Simulation summary

Formula  Symmetry  Method  Remark  Result
AlGa$_4$InN$_6$  P3m1, No. 156  GFN1-xTB (tight binding)  without LO-TO splitting  highest-frequency Γ mode without LO–TO splitting 529 cm-1
Ti4AgZn  P4/mmm  DFT-PBEsol  -  mean atomic volume 16.1 Å³/atom